First-principles data

formula, symmetry, system, method, result
Fe5Co3B4, "Cm, #8", "point defect Zn_Fe (site 4 of 5), site fraction 1/15", PBEsol, DOS near E_F (about ±0.4 eV) 0.839 states/eV per atom; spin polarisation in the vicinity of the Fermi level -26.31 %; net spin magnetisation per cell 32.3 μB; maximum local spin moment 2.040 μB
Ti3AlB4, "Pmmm, #47", "point defect In_Al, site fraction 1/4", HSE06, DOS near E_F (about ±0.4 eV) 0.315 states/eV per atom